According to PBEsol at r2SCAN's lattice, a boron-on-arsenic substitution in gallium arsenide (q = -2, point group Td) has a ⟨d(B–Ga)⟩ (defect B, 4 neighbors, 64-site cell, 1 k-point) of 2.082 Å.
According to r2SCAN+rVV10, the etch step (*Ge)3Ge• + BCl3(g) → (*Ge)3GeCl + BCl2(g) (the dangling bond taking Cl from BCl3) on H/Ge(111) at a coverage of one H on every top-layer Ge atom (periodic slab with a lateral area of 1.25 nm²) has a change in outward dipole moment per cell after the reaction step and removal of any gaseous product, relative to the surface before the step of -0.18 e Å.
At the r2SCAN+rVV10 level, tetragonal P42/nmc Hf0.25Zr0.75O2 with La substituting 6.25% of the cation sites and charge-compensating vacancies on 1.56% of the O sites (stress-free, Zr23Hf7La2O63 SQS supercell, one configuration) shows an average Born effective charge of La of 4.27 e, an average Born effective charge of Zr of 5.39 e, an average Born effective charge of Hf of 5.30 e and an average Born effective charge of O of -2.69 e.
According to DFT (r2SCAN), an O atom (bonded to 4 Zn; 2.93 Å from the defect) at an O vacancy (charge 0; the missing O was bonded to 4 Zn; nearest metals Zn at 1.2 Å, Zn at 1.5 Å, Zn at 2.6 Å, Zn at 3.0 Å and Zn at 3.0 Å) in a-InZnO (In:Zn = 1:3) (remark: such values missed their lab check; a learned potential made the glass; it may ionize in a larger cell; includes a lasting rearrangement of the glass) has a ¹⁷O C_Q of -2.48 MHz and a quadrupole asymmetry parameter η of 0.77.
According to DD-PBE0 on HSE06 geometries, a nitrogen-on-oxygen substitution neighboring a nitrogen-on-oxygen substitution in zircon (ZrSiO4) (spin-1/2 center with charge +1 and roughly C1 symmetry) (remark: a lower, rearranged state exists) has a total spin-up minus spin-down population of the N atoms of 0.84 electrons, a total spin-up minus spin-down population of the O atoms of 0.08 electrons, a total spin-up minus spin-down population of the Si atoms of 0.04 electrons and a total spin-up minus spin-down population of the Zr atoms of 0.04 electrons.
According to DFT (r2SCAN), a silicon-on-selenium substitution in MgZn3Se4 (P-43m) (chemically ordered alloy) (remark: this charge state isn't settled) has a silicon Bader net charge at a total defect charge of 0 of -0.51 e.
At the hybrid DFT (HSE06) level, Bi on Y's site in YAl3N4 (Cm) (an ordered alloy) shows a max. stable charge state q of 2 e.
According to transition-state theory on rev-vdW-DF2//r2SCAN+rVV10, the reaction CH3* + H* → CH4(g) (recombinative desorption) at facing atoms of two dimer rows (Si-CH3 and Ge-H) on otherwise clean Si(001)-2×1 (2.36 nm² cell) (remark: r2SCAN+rVV10 missed its lab check on barriers; a bare dimer is flat rather than buckled in some state; a spin crossing wasn't calculated) has a common logarithm of the barrier-crossing rate coefficient in s⁻¹ at 400 °C of -3.7, a common logarithm of the barrier-crossing rate coefficient in s⁻¹ at 600 °C of 0.3, a common logarithm of the barrier-crossing rate coefficient in s⁻¹ at 800 °C of 2.7 and a common logarithm of the barrier-crossing rate coefficient in s⁻¹ at 1000 °C of 4.4.
At the RPBE-D3(0) on r2SCAN+rVV10 geometries level, one N atom on free-standing monolayer h-BN with a 21.8° tilt boundary of pentagons and heptagons, with B-B bonds (the relaxed defect's two sides differ, and one is called the upper) (remark: barely checked against measurements) shows an adsorption energy at the most favorable site (isolated-atom reference, positive if exothermic) of 4.54 eV, an energy relative to ½ N2, at its deepest site of 0.49 eV and a deepest-site energy with respect to the adsorbed atom on the undefected layer of -4.13 eV.
At the LAK on r2SCAN geometries level, an H atom (neighbours In at 1.92 Å (which has 6 O), In at 1.93 Å (5 O); nearest O at 2.41 and 2.60 Å) at an O vacancy with one H 3.8 Å away (charge -1; as H on metal; the missing O was bonded to 3 In; the metals nearest to the vacant site are In at 1.8 Å, In at 1.9 Å, In at 2.2 Å, In at 3.5 Å and In at 3.5 Å) in am-In2O3 (remark: such values missed their lab check, which had only other elements; a learned potential made the glass; it may ionize in a larger cell; metals trap two of the electrons, and in HSE06 such forms are almost never as stable as charge +1) shows a ²H quadrupolar coupling constant (C_Q) of 0.045 MHz and a quadrupole asymmetry parameter η of 0.43.
At the DFT (r2SCAN) level, fcc Ag Σ11 (113)[1-10] symmetric tilt grain boundary containing P solute (energetically preferred interstitial position, 0.70 nm² of boundary area per solute atom) (remark: this method missed its lab check) shows a solute binding energy relative to a substitutional site in bulk Ag, negative if bound of 0.21 eV.
At the PBEsol ΔSCF on r2SCAN+rVV10 geometries level, a surface N atom (bonded to 2 H and Si, and to Ga of the adsorbate; donating 2 H bonds to N; 0.1 Å above the adsorbate-free surface's top heavy atom) beside intact adsorbed GaMe3 on β-Si3N4(10-10) surface with 4.5 NH2 and 4.5 NH groups per nm² (at a coverage of 0.76/nm²) (remark: its lab check passed, but had no case like this) shows a BE(N 1s) relative to E_vac of the surface prior to adsorption (single-line experimental calibration) of 402.57 eV and a N 1s core-level shift with respect to the substrate line of 1.10 eV.
According to r2SCAN+rVV10, a Ga dangling bond back-bonded to three N atoms near the interface of Si3N4 on the polar faces of GaN (0.6 Å into the GaN from interface 1, the Ga face, (0001), of GaN against Si3N4, total charge 0, reaction: Ga• + HF → Ga-F + H) (remark: one path at one site in one model; the released atom ends up bonded, not free; an end point may not be fully relaxed; more than one step, with one saddle converged; not checked against measurements) has an ETS − E(DB⁰) − E(HF, gas) of 0.42 eV.
At the harmonic transition-state theory on optB88-vdW//rev-vdW-DF2 level, the reaction Ru(cymene)(chd)* + O* → Ru(cyclo[CH2CHCHCHCHCH])(cymene)* + OH* on Ru(0001) precovered with 5.0 O per nm² (1.59 nm² cell, chd: 1,3-cyclohexadiene, cymene: p-cymene) (remark: the same calculation in rev-vdW-DF2 missed its lab check on clean surfaces' barriers; may be too fast, as any rise to the separated fragments isn't counted) shows a 200 °C forward rate constant per site at unit coverages, log10(k/s⁻¹) of 1.7, a 300 °C forward rate constant per site at unit coverages, log10(k/s⁻¹) of 3.8 and a 400 °C forward rate constant per site at unit coverages, log10(k/s⁻¹) of 5.2.
At the r2SCAN+rVV10 level, the band of the B-H stretch of BH3 bonded to Si (the lower in wavenumber of 2 such; one mode per cell) at the reacting site after the step B2H6(g) → BH3* + BH3(g) (at two neighbouring top atoms (bare Si and bare Si)) on otherwise hydrogen-terminated Si(111) surface (lateral cell size 1.2 nm²) (remark: not checked against measurements; the product may have lower forms) shows a surface-normal component of the infrared intensity per cell of 11 km/mol.
At the rev-vdW-DF2 level, an ordered monolayer of the phosphonic acid C6H7O3P (R-PO(OH)2 → RPO3H* + ½ H2, R = phenyl) on pristine (111) facet of Ni (molecular coverage 3.21 nm⁻², 1 per periodic cell) (remark: this kind of calculation missed its lab check) shows a monolayer height, measured from the uncoated surface's highest atom to the molecules' highest atom with H omitted of 6.3 Å.
At the PBE0-D3(BJ)/SMD//B3LYP-D4 level, the hydrolysis of the Ge-H bond of GeH2(GeH3)-H (a cluster model of germanium) by water assisted by NH3 in aqueous solution (adduct-free direct pathway, 1 M etchant, 3 added explicit waters) (remark: this method missed its lab check; the change with temperature is unreliable; ωB97M-V's barriers for Ge and SiGe are far above those from measured etch rates) shows a base-10 logarithm of the per-bond Eyring rate in s⁻¹ at 80 °C and an etchant concentration of 1 mol L⁻¹ of -9.0.
According to r2SCAN+rVV10, diamond(111), with one H on each top C atom, after adsorbing 1.1 O per nm² (lateral cell area of 0.88 nm²) (remark: this method missed its lab check on level shifts) has a HOMO level of the slab's upper half relative to vacuum of -3.94 eV and an E_CBM − E_vac for the slab's top half of -0.80 eV.
According to rev-vdW-DF2, an ordered monolayer of the sulfonic acid C8H18O3S (R-SO3H → RSO3* + ½ H2, R = octyl) on pristine (111) facet of Al (molecular coverage 4.15 nm⁻², 2 per periodic cell) (remark: not checked against measurements; a thicker slab binds a little more weakly) has a reaction energy per molecule relative to the uncoated surface and gas-phase molecules (negative = favorable) of -2.75 eV and an area-normalised energy of reaction between the uncoated substrate and the vapour (negative when exothermic) of -11.4 eV/nm².
At the DD-PBE0 on HSE06 geometries level, a tellurium-on-oxygen substitution in zinc oxide (charge +1, spin 1/2, about C1 symmetry, nucleus: O with 4 Zn at 1.94 to 1.99 Å, 3.25 Å from the atom with the most spin) shows a ¹⁷O A_iso of -11.3 MHz, an anisotropic ¹⁷O hyperfine coupling constant b (A∥ = a + 2b) of -6.87 MHz, a ¹⁷O quadrupolar coupling constant CQ of -1.67 MHz and a net spin within the atom's Voronoi cell of 0.040 electrons.
At the PBEsol ΔSCF on r2SCAN+rVV10 geometries level, a C atom (bonded to 3 H and O) of intact adsorbed MeOH on aminated monoclinic HfO2(001) slab with 3.8 NH2 and 3.8 OH per nm², both in bridge sites (at a coverage of 0.95/nm²) (remark: its lab check passed, but had no case like this; the surface is metastable, as it has a lower form) shows a BE(C 1s) relative to E_vac of the surface prior to adsorption (single-line experimental calibration) of 291.68 eV.
At the PBEsol with a finer k-mesh on r2SCAN+rVV10 geometries level, a metal-ferroelectric-metal stack of (001)-oriented P4mm PbZr0.5Ti0.5O3 and V(001) electrodes at zero bias (17 cation planes thick, ending in PbO, ordered alloy, bcc V strained to fit the film, single domain) (remark: the same calculation in HSE06 missed its lab check; the electrode is strained by up to 5.3%; an interface reacted) shows an n-type Schottky barrier with polarisation pointing away from the interface of 0.74 eV, a conduction-band offset from the electrode Fermi level (P toward the interface) of 0.43 eV, a hole barrier height for polarization directed away from the interface of 1.65 eV and an EF − EV at the interface that the polarisation points towards of 1.97 eV.
According to DFT (r2SCAN), a free-standing 1.09 nm thick (112) film of NbP (I41md) (10 atomic layers, unlike faces with the top one Nb-terminated, with 3.4 N atoms/nm² adsorbed in an ordered layer on the top face, 300 K, current along [1-10]) (remark: not checked against measurements; magnetic here, unlike the bulk, perhaps spuriously; functionals differ widely on its moments) has a conductance per unit width in the ballistic limit (Fermi energy shifted by -0.2 eV) of 1.06 G₀/nm, a conductance per unit width in the ballistic limit (Fermi energy shifted by -0.1 eV) of 1.60 G₀/nm, a conductance per unit width in the ballistic limit (Fermi energy shifted by +0.1 eV) of 2.48 G₀/nm and a conductance per unit width in the ballistic limit (Fermi energy shifted by +0.2 eV) of 3.21 G₀/nm.
At the DFT (r2SCAN) level, a Zn atom (bonded to 4 O; to 5 O without the defect; 2.43 Å from the defect) at an O vacancy with one H 2.4 Å away (charge -1; as H on metal; the missing O was bonded to 2 In and 2 Zn; the metals nearest to the vacant site are In at 1.8 Å, Zn at 2.2 Å, In at 2.4 Å, Zn at 2.4 Å and Zn at 3.5 Å) in a-InZnO (In:Zn = 1:2) (remark: not checked against measurements; a learned potential made the glass; it may ionize in a larger cell; metals trap two of the electrons, and in HSE06 such forms are almost never as stable as charge +1; without the cell's charged background, about 0.2 eV higher per unit of positive charge; with the core hole its sign may differ) shows a ΔEB(Zn 1s, initial state) with respect to the pristine-film Zn average of 0.27 eV and a Zn 1s BE shift (initial state only, same atom, defective minus pristine) of 0.39 eV.
According to LC-ωPBE-D3(BJ)/SMD//B3LYP-D4, the aqueous cleavage of the Sn-O bond of Sn(OH)3-OGa(OH)2(H2O) (a cluster model of an oxide of In, Ga, Zn or Sn, such as IGZO or ITO) by water (hydrolysis in pure water, 3 additional explicit water molecules) (remark: this method missed its lab check; the metal has fewer neighbors than in many solids, so may react far more easily than its film; the metal may hold too few waters; ωB97M-V's barriers on metals are below measured ones; forms with a further bridge, which can be much lower, were left out) has a Gibbs free energy barrier at 25 °C (largest rise from the reactants or any preceding minimum) of 50.5 kJ mol⁻¹ and a log10(k_Eyring/s⁻¹) per bond at 25 °C in pure water of 3.9.
According to CCSD(T) with measured sublimation enthalpies, the reaction 3 WO2Cl2(g) + 4 CO(g) → W(s) + 2 WOCl3(g) + 4 CO2(g) has a ΔrH(298 K) of 0.13 eV.
At the r2SCAN with HSE06 band edges level, interstitial N in α-NbO2 (I41/a) (in the growth that favours it most, with chemical potentials relative to the elements of -1.32 eV for N) (remark: a lower state may be missing; not checked against measurements) shows a formation energy (charge -3, Fermi level at VBM) of 5.92 eV.
According to rev-vdW-DF2, the CH3CH2OH adsorbate on Rh(111) precovered with acetylacetonate (acac) at an areal density of 1.9 nm⁻² (1.57 nm² cell, acac: acetylacetonate) (remark: this method missed its lab check on clean surfaces) has a binding energy to the surface (negative if bound) of -0.91 eV.
At the HSE06 on r2SCAN geometries level, an excess Ag atom in non-crystalline La2Si2O7 (electron chemical potential at midgap) (remark: not checked against measurements; a learned potential made the glass) shows an energetically favoured charge state of 1 e.
At the BEEF-vdW on rescaled rev-vdW-DF2 geometries level, Cu(111) with one top-layer Cu atom replaced by Sc (remark: the same calculation in rev-vdW-DF2 missed its lab check on pure metals) shows a substitutional formation energy E_form (Sc supplied by solid scandium, Cu removed to solid copper) of -0.49 eV and an impurity segregation energy, E(this site) − E(same site type 4.1 Å deep) of -0.25 eV.
According to r2SCAN with semicore states, the 108 O atoms in a-InGaO (In:Ga = 1:2) (undefected host, quenched structure no. 3) (remark: such values missed their lab check; a learned potential made the glass) has an average magnitude of the ¹⁷O quadrupole coupling constant C_Q over all O atoms of 4.31 MHz, an average absolute nuclear quadrupole coupling constant (C_Q) of ¹⁷O for the 78 sites with 3-fold metal coordination of 5.00 MHz and an average absolute nuclear quadrupole coupling constant (C_Q) of ¹⁷O for the 30 sites with 4-fold metal coordination of 2.51 MHz.
At the G0W0@ωB97X-D3(BJ)//ωB97X-D3(BJ) level, gaseous SnCl4(NHMe2) (name: tetrachloro(dimethylamine)tin) shows an IE of occupied level 1, numbered from the top with degenerate levels merged of 11.0 eV.